Simulation summary

- F-doped Σ3(110) twist grain boundary in bcc molybdenum, most stable interstitial site, one solute atom per 0.84 nm²: r²SCAN (remark: this method missed its lab check) segregation energy from a substitutional site in bulk Mo (negative if bound) -0.83 eV